Calculated properties

Task: estimate the PBE0-D3(BJ)/SMD//B3LYP-D4 result for Al–As bond cleavage in AlCl2(H2O)-AsH2 (a cluster model of AlAs) by H3PO4 in aqueous solution (microsolvated by 3 extra waters, 1 mol/L etchant, metal binds the entering ligand first) (remark: this method missed its lab check; the metal has fewer neighbors than in many solids, so may react far more easily than its film; the metal may hold too few waters; ωB97M-V's barriers on metals are below measured ones).
Answer: overall free-energy barrier ΔG‡ (25 °C, largest climb from the reactants or any earlier minimum) 49.7 kJ/mol and common logarithm of the transition-state theory (TST) rate per bond per second in 1 molar etchant at 25 °C 4.1

Task: estimate the LC-ωPBE-D3(BJ)/SMD//B3LYP-D4 result for the aqueous cleavage of the Si-N bond of SiF3-N(SiH3)2 (a cluster model of silicon nitride) by OH⁻ (2 further explicit waters, etchant at 1 mol/L, associative path) (remark: this method missed its lab check; ωB97M-V's Si-N barriers are far below those from measured etch rates).
Answer: overall free-energy barrier ΔG‡ (25 °C, largest climb from the reactants or any earlier minimum) 75.0 kJ/mol and common logarithm of the transition-state theory (TST) rate per bond per second in 1 molar etchant at 25 °C -0.3

Task: estimate the PBE0-D3(BJ)/SMD//B3LYP-D4 result for the cleavage of the Si–O bond in the Ti silicate model cluster SiF$_3$-OTi(OH)$_3$ by aqueous HF in the presence of H$_3$O⁺ (3 additional explicit water molecules, 1 M preassociated etchant, alternative associative pathway, not the lowest path found) (remark: this method missed its lab check; the metal has fewer neighbors than in many solids, so may react far more easily than its film; the metal may hold too few waters; forms with a further bridge, which can be much lower, were left out).
Answer: overall free-energy barrier ΔG‡ (25 °C, largest climb from the reactants or any earlier minimum) 41.7 kJ/mol

Q: What does r2SCAN-D4/SMD//B3LYP-D4 give for Si-H scission in Si(CH$_3$)$_3$-H, a cluster model of hydrogen-rich SiC or SiCO, by HF$_2$⁻ in water (direct mechanism with no adduct intermediate, 3 additional explicit waters, etchant concentration 1 mol/L) (remark: this method missed its lab check)?
A: The overall free-energy barrier ΔG‡ (25 °C, largest climb from the reactants or any earlier minimum) is 88.3 kJ/mol and the common logarithm of the transition-state theory (TST) rate per bond per second in 1 molar etchant at 25 °C is -2.7.

Task: estimate the LC-ωPBE-D3(BJ)/SMD//B3LYP-D4 result for Si–N bond cleavage by F⁻ in the silicon nitride cluster model Si(NHSiH$_3$)F$_2$-NHSiH$_3$ in aqueous solution (explicit solvation by 3 further H2O, 1 mol dm⁻³ etchant, associative mechanism as an alternative to the lowest route found) (remark: this method missed its lab check; ωB97M-V's Si-N barriers are far below those from measured etch rates).
Answer: overall free-energy barrier ΔG‡ (25 °C, largest climb from the reactants or any earlier minimum) 64.5 kJ/mol

Task: estimate the ωB97M-V/SMD//B3LYP-D4 result for the aqueous cleavage of the Ge-Si bond of Ge(OH)2-Si on an edge of a ten-atom cage cut from silicon and capped with H, as on a (100) face, with Si elsewhere (a cluster model of SiGe) by HF (explicit solvation by 3 further H2O, 1 mol dm⁻³ etchant, associative mechanism as an alternative to the lowest route found) (remark: this method missed its lab check; ωB97M-V's barriers for Ge and SiGe are far above those from measured etch rates).
Answer: overall free-energy barrier ΔG‡ (25 °C, largest climb from the reactants or any earlier minimum) 128.7 kJ/mol

Q: What does ωB97M-V/SMD//B3LYP-D4 give for the aqueous reaction of the HF$_2$⁻ ion with TiF$_3$–OSi(OH)$_3$ (a molecular model of titanium silicate) to cleave the Ti–O linkage (pathway with the entering group first bound to the metal, at 1 M etchant with 3 more explicit waters) (remark: this method missed its lab check; the metal has fewer neighbors than in many solids, so may react far more easily than its film; the metal may hold too few waters; ωB97M-V's barriers on metals are below measured ones; forms with a further bridge, which can be much lower, were left out)?
A: The overall free-energy barrier ΔG‡ (25 °C, largest climb from the reactants or any earlier minimum) is 36.0 kJ/mol and the common logarithm of the transition-state theory (TST) rate per bond per second in 1 molar etchant at 25 °C is 6.5.

Q: What does PBE0-D3(BJ)/SMD//B3LYP-D4 give for H$_3$O⁺-promoted hydrolysis in water of the Ti-O bond in Ti(OH)$_3$-OSi(OH)$_3$, a cluster model of titanium silicate (reactants plus 3 explicit H2O, etchant conc. 1 M, hydrolysis route) (remark: this method missed its lab check; the metal has fewer neighbors than in many solids, so may react far more easily than its film; the metal may hold too few waters; ωB97M-V's barriers on metals are below measured ones; forms with a further bridge, which can be much lower, were left out)?
A: The overall free-energy barrier ΔG‡ (25 °C, largest climb from the reactants or any earlier minimum) is 33.6 kJ/mol and the common logarithm of the transition-state theory (TST) rate per bond per second in 1 molar etchant at 25 °C is 6.9.

Q: What does ωB97M-V/C-PCM//B3LYP-D4 give for water-induced W–O bond scission in aqueous WO$_2$(OH)-OWO$_2$OH (a molecular model of WO$_3$) (1 extra explicit H2O, pure water, hydrolysis) (remark: this method missed its lab check; the metal has fewer neighbors than in many solids, so may react far more easily than its film; the metal may hold too few waters; ωB97M-V's barriers on metals are below measured ones; forms with a further bridge, which can be much lower, were left out)?
A: The overall free-energy barrier ΔG‡ (25 °C, largest climb from the reactants or any earlier minimum) is 42.9 kJ/mol and the log10 of the pseudo-first-order Eyring rate constant per bond in s⁻¹ at 25 °C in pure water is 5.3.

Task: estimate the ωB97M-V/SMD//B3LYP-D4 result for Si-O bond breaking by HF(aq) in SiO$_2$ modeled as a Si(OH)$_2$F-OSiH$_3$ cluster (1 M etchant, 4 more waters treated explicitly, associative channel) (remark: this method missed its lab check).
Answer: overall free-energy barrier ΔG‡ (25 °C, largest climb from the reactants or any earlier minimum) 38.6 kJ/mol, common logarithm of the transition-state theory (TST) rate per bond per second in 1 molar etchant at 25 °C 6.0 and log_10 of the second-order transition-state theory rate constant per bond in M⁻¹ s⁻¹ (25 °C, dilute limit) 6.0

Q: What does PBE0-D3(BJ)/SMD//B3LYP-D4 give for the aqueous cleavage of the Zn-Se bond of Zn(OH)(H2O)2-SeH (a cluster model of ZnSe) by HBr (3 further explicit waters, etchant at 1 mol/L, its parts already together, a path on which the metal first binds the new group) (remark: this method missed its lab check; the metal has fewer neighbors than in many solids, so may react far more easily than its film; the metal may hold too few waters; ωB97M-V's barriers on metals are below measured ones)?
A: The overall free-energy barrier ΔG‡ (25 °C, largest climb from the reactants or any earlier minimum) is 60.6 kJ/mol and the log₁₀(k$_{TST}$/s⁻¹) per bond (25 °C, [preassociated etchant] = 1 M) is 2.2.

Q: What does ωB97M-V/SMD//B3LYP-D4 give for cleavage of the B–N bond between B(NH$_2$)$_2$ and NHB(NH$_2$)$_2$ by HF and H$_3$O⁺ (aq), cluster model of BN (microsolvated by 3 additional H2O, c(preassociated etchant) = 1 mol/L, associative path) (remark: this method missed its lab check; probably overstates the barrier, as another protonated group would leave first)?
A: The overall free-energy barrier ΔG‡ (25 °C, largest climb from the reactants or any earlier minimum) is 75.2 kJ/mol and the log₁₀(k$_{TST}$/s⁻¹) per bond (25 °C, [preassociated etchant] = 1 M) is -0.4.

Q: What does ωB97M-V/SMD//B3LYP-D4 give for the HF-driven Si-O bond-breaking step of Si(CH$_3$)$_2$-O within the low-k organosilicate model ring Si(CH$_3$)$_2$O(SiH$_2$O), in water (1 M etchant, 3 more waters treated explicitly, associative channel) (remark: this method missed its lab check; a structure keeps a stray imaginary mode)?
A: The overall free-energy barrier ΔG‡ (25 °C, largest climb from the reactants or any earlier minimum) is 36.2 kJ/mol, the common logarithm of the transition-state theory (TST) rate per bond per second in 1 molar etchant at 25 °C is 6.4 and the log_10 of the second-order transition-state theory rate constant per bond in M⁻¹ s⁻¹ (25 °C, dilute limit) is 6.4.

Q: What does ωB97M-V/SMD//B3LYP-D4 give for the aqueous ScF$_2$(H$_2$O)-OSc(OH)$_2$(H$_2$O) + OH⁻ reaction (Sc–O cleavage, Sc$_2$O$_3$ cluster model) (reactants plus 3 explicit H2O, etchant conc. 1 M, hydrolysis route) (remark: this method missed its lab check; the metal has fewer neighbors than in many solids, so may react far more easily than its film; the metal may hold too few waters; ωB97M-V's barriers on metals are below measured ones; forms with a further bridge, which can be much lower, were left out)?
A: The overall free-energy barrier ΔG‡ (25 °C, largest climb from the reactants or any earlier minimum) is 38.6 kJ/mol and the common logarithm of the transition-state theory (TST) rate per bond per second in 1 molar etchant at 25 °C is 6.0.

Q: What does LC-ωPBE-D3(BJ)/SMD//B3LYP-D4 give for Si-N cleavage at SiF$_2$-NH in the silicon nitride ring model SiF$_2$NH(SiH$_2$NH)$_3$ by HF + H$_3$O⁺ (aq) (3 additional explicit water molecules, 1 M preassociated etchant, alternative associative pathway, not the lowest path found) (remark: this method missed its lab check; ωB97M-V's Si-N barriers are far below those from measured etch rates)?
A: The overall free-energy barrier ΔG‡ (25 °C, largest climb from the reactants or any earlier minimum) is 54.6 kJ/mol.

Q: What does PBE0-D3(BJ)/SMD//B3LYP-D4 give for hydrolysis of the Si–N bond in the silicon nitride cluster model Si(OH)$_3$-NHSiH$_3$ by water in aqueous solution (neat H₂O, associative path, 2 added explicit H₂O) (remark: this method missed its lab check; ωB97M-V's Si-N barriers are far below those from measured etch rates)?
A: The overall free-energy barrier ΔG‡ (25 °C, largest climb from the reactants or any earlier minimum) is 85.3 kJ/mol and the log10 of the pseudo-first-order Eyring rate constant per bond in s⁻¹ at 25 °C in pure water is -2.1.